We ran scalar-relativistic r2SCAN on an isolated pair of neutral Mn and Cs atoms (lowest electronic state found, head-on collision, by centre-of-mass energy) (remark: not checked against measurements) and found that its minimum approach distance at an energy of 1000 eV is 0.620 Å and its minimum approach distance at an energy of 3000 eV is 0.4449 Å.
We ran scalar-relativistic ωB97M-V on the magnesium–yttrium neutral-atom pair in isolation (b = 0 trajectory on the lowest electronic state found, as a function of relative translational energy) (remark: not checked against measurements) and found that its minimum approach distance at an energy of 1000 eV is 0.4956 Å and its minimum approach distance at an energy of 3000 eV is 0.323 Å.
When the copper–lutetium neutral-atom pair in isolation (b = 0 trajectory on the lowest electronic state found, as a function of relative translational energy) is calculated with scalar-relativistic LDA (remark: not checked against measurements), the minimum approach distance at an energy of 1 eV is 1.780 Å, the minimum approach distance at an energy of 3 eV is 1.690 Å, the minimum approach distance at an energy of 10 eV is 1.511 Å, the minimum approach distance at an energy of 30 eV is 1.303 Å, the minimum approach distance at an energy of 100 eV is 1.063 Å and the minimum approach distance at an energy of 300 eV is 0.849 Å.
When an isolated pair of neutral Mn and Hf atoms (lowest electronic state found, head-on collision, by centre-of-mass energy) is calculated with scalar-relativistic CCSD(T) (remark: not checked against measurements; lacks spin-orbit coupling, which matters here; less sure, as one determinant describes the pair poorly), the minimum approach distance at an energy of 1 eV is 1.837 Å, the minimum approach distance at an energy of 3 eV is 1.669 Å, the minimum approach distance at an energy of 10 eV is 1.443 Å and the minimum approach distance at an energy of 30 eV is 1.255 Å.
We ran scalar-relativistic Hartree-Fock on the sulfur–gallium neutral-atom pair in isolation (b = 0 trajectory on the lowest electronic state found, as a function of relative translational energy) (remark: not checked against measurements) and found that its minimum approach distance at an energy of 1 eV is 1.667 Å, its minimum approach distance at an energy of 3 eV is 1.588 Å, its minimum approach distance at an energy of 10 eV is 1.426 Å, its minimum approach distance at an energy of 30 eV is 1.210 Å, its minimum approach distance at an energy of 100 eV is 0.928 Å and its minimum approach distance at an energy of 300 eV is 0.703 Å.
When an isolated pair of neutral Kr and Tc atoms (lowest electronic state found, head-on collision, by centre-of-mass energy) is calculated with scalar-relativistic ωB97M-V (remark: not checked against measurements), the minimum approach distance at an energy of 1000 eV is 0.643 Å and the minimum approach distance at an energy of 3000 eV is 0.4622 Å.
When the chlorine–potassium neutral-atom pair in isolation (b = 0 trajectory on the lowest electronic state found, as a function of relative translational energy) is calculated with scalar-relativistic r2SCAN (remark: not checked against measurements), the minimum approach distance at an energy of 1000 eV is 0.4531 Å and the minimum approach distance at an energy of 3000 eV is 0.2926 Å.
When the aluminum–krypton neutral-atom pair in isolation (b = 0 trajectory on the lowest electronic state found, as a function of relative translational energy) is calculated with scalar-relativistic LDA (remark: not checked against measurements), the minimum approach distance at an energy of 1000 eV is 0.4949 Å and the minimum approach distance at an energy of 3000 eV is 0.3233 Å.
We ran scalar-relativistic CCSD(T) on an isolated pair of neutral Sr and Bi atoms (lowest electronic state found, head-on collision, by centre-of-mass energy) (remark: not checked against measurements; lacks spin-orbit coupling, which matters here) and found that its minimum approach distance at an energy of 3 eV is 2.263 Å, its minimum approach distance at an energy of 10 eV is 1.938 Å, its minimum approach distance at an energy of 30 eV is 1.622 Å and its minimum approach distance at an energy of 100 eV is 1.283 Å.
We ran scalar-relativistic Hartree-Fock on the sulfur–tin neutral-atom pair in isolation (b = 0 trajectory on the lowest electronic state found, as a function of relative translational energy) (remark: not checked against measurements) and found that its minimum approach distance at an energy of 1000 eV is 0.573 Å and its minimum approach distance at an energy of 3000 eV is 0.3867 Å.
When the chromium–technetium neutral-atom pair in isolation (b = 0 trajectory on the lowest electronic state found, as a function of relative translational energy) is calculated with scalar-relativistic ωB97M-V (remark: not checked against measurements), the minimum approach distance at an energy of 1 eV is 1.612 Å, the minimum approach distance at an energy of 3 eV is 1.515 Å, the minimum approach distance at an energy of 10 eV is 1.369 Å, the minimum approach distance at an energy of 30 eV is 1.205 Å, the minimum approach distance at an energy of 100 eV is 0.991 Å and the minimum approach distance at an energy of 300 eV is 0.794 Å.
When the strontium–technetium neutral-atom pair in isolation (b = 0 trajectory on the lowest electronic state found, as a function of relative translational energy) is calculated with scalar-relativistic LDA (remark: not checked against measurements), the minimum approach distance at an energy of 1 eV is 1.827 Å, the minimum approach distance at an energy of 3 eV is 1.736 Å, the minimum approach distance at an energy of 10 eV is 1.577 Å, the minimum approach distance at an energy of 30 eV is 1.383 Å, the minimum approach distance at an energy of 100 eV is 1.133 Å and the minimum approach distance at an energy of 300 eV is 0.903 Å.
When an isolated pair of neutral C and Mg atoms (lowest electronic state found, head-on collision, by centre-of-mass energy) is calculated with scalar-relativistic CCSD(T) (remark: not checked against measurements), the minimum approach distance at an energy of 1000 eV is 0.2706 Å and the minimum approach distance at an energy of 3000 eV is 0.1469 Å.
We ran scalar-relativistic Hartree-Fock on an isolated pair of neutral Be and Br atoms (lowest electronic state found, head-on collision, by centre-of-mass energy) (remark: not checked against measurements) and found that its minimum approach distance at an energy of 1 eV is 1.473 Å, its minimum approach distance at an energy of 3 eV is 1.400 Å, its minimum approach distance at an energy of 10 eV is 1.245 Å, its minimum approach distance at an energy of 30 eV is 1.031 Å, its minimum approach distance at an energy of 100 eV is 0.743 Å and its minimum approach distance at an energy of 300 eV is 0.521 Å.
We ran scalar-relativistic ωB97M-V on the scandium–tantalum neutral-atom pair in isolation (b = 0 trajectory on the lowest electronic state found, as a function of relative translational energy) (remark: not checked against measurements; lacks spin-orbit coupling, which matters here) and found that its minimum approach distance at an energy of 1 eV is 1.832 Å, its minimum approach distance at an energy of 3 eV is 1.713 Å, its minimum approach distance at an energy of 10 eV is 1.529 Å, its minimum approach distance at an energy of 30 eV is 1.322 Å and its minimum approach distance at an energy of 100 eV is 1.065 Å.
When an isolated pair of neutral Na and Ge atoms (lowest electronic state found, head-on collision, by centre-of-mass energy) is calculated with scalar-relativistic LDA (remark: not checked against measurements), the minimum approach distance at an energy of 1 eV is 1.873 Å, the minimum approach distance at an energy of 3 eV is 1.710 Å, the minimum approach distance at an energy of 10 eV is 1.424 Å, the minimum approach distance at an energy of 30 eV is 1.137 Å, the minimum approach distance at an energy of 100 eV is 0.876 Å and the minimum approach distance at an energy of 300 eV is 0.662 Å.
When the boron–gold neutral-atom pair in isolation (b = 0 trajectory on the lowest electronic state found, as a function of relative translational energy) is calculated with scalar-relativistic MP2 (remark: not checked against measurements), the minimum approach distance at an energy of 1 eV is 1.404 Å, the minimum approach distance at an energy of 3 eV is 1.351 Å, the minimum approach distance at an energy of 10 eV is 1.231 Å, the minimum approach distance at an energy of 30 eV is 1.059 Å, the minimum approach distance at an energy of 100 eV is 0.838 Å and the minimum approach distance at an energy of 300 eV is 0.635 Å.
We ran scalar-relativistic Hartree-Fock on the niobium–thallium neutral-atom pair in isolation (b = 0 trajectory on the lowest electronic state found, as a function of relative translational energy) (remark: not checked against measurements) and found that its minimum approach distance at an energy of 300 eV is 0.989 Å, its minimum approach distance at an energy of 1000 eV is 0.741 Å and its minimum approach distance at an energy of 3000 eV is 0.539 Å.
We ran scalar-relativistic ωB97M-V on the calcium–niobium neutral-atom pair in isolation (b = 0 trajectory on the lowest electronic state found, as a function of relative translational energy) (remark: not checked against measurements) and found that its minimum approach distance at an energy of 1000 eV is 0.567 Å and its minimum approach distance at an energy of 3000 eV is 0.3884 Å.
We ran scalar-relativistic MP2 on the carbon–osmium neutral-atom pair in isolation (b = 0 trajectory on the lowest electronic state found, as a function of relative translational energy) (remark: not checked against measurements) and found that its minimum approach distance at an energy of 1000 eV is 0.4422 Å and its minimum approach distance at an energy of 3000 eV is 0.2948 Å.
When an isolated pair of neutral Fe and Xe atoms (lowest electronic state found, head-on collision, by centre-of-mass energy) is calculated with scalar-relativistic ωB97M-V (remark: not checked against measurements), the minimum approach distance at an energy of 1000 eV is 0.623 Å and the minimum approach distance at an energy of 3000 eV is 0.4475 Å.
When the rhodium–osmium neutral-atom pair in isolation (b = 0 trajectory on the lowest electronic state found, as a function of relative translational energy) is calculated with scalar-relativistic Hartree-Fock (remark: not checked against measurements), the minimum approach distance at an energy of 300 eV is 0.958 Å, the minimum approach distance at an energy of 1000 eV is 0.729 Å and the minimum approach distance at an energy of 3000 eV is 0.536 Å.
We ran scalar-relativistic r2SCAN on the carbon–zinc neutral-atom pair in isolation (b = 0 trajectory on the lowest electronic state found, as a function of relative translational energy) (remark: not checked against measurements) and found that its minimum approach distance at an energy of 1000 eV is 0.3532 Å and its minimum approach distance at an energy of 3000 eV is 0.217 Å.
When an isolated pair of neutral Ir and Au atoms (lowest electronic state found, head-on collision, by centre-of-mass energy) is calculated with scalar-relativistic ωB97M-V (remark: not checked against measurements; lacks spin-orbit coupling, which matters here), the minimum approach distance at an energy of 1 eV is 2.019 Å, the minimum approach distance at an energy of 3 eV is 1.924 Å, the minimum approach distance at an energy of 10 eV is 1.743 Å, the minimum approach distance at an energy of 30 eV is 1.523 Å and the minimum approach distance at an energy of 100 eV is 1.260 Å.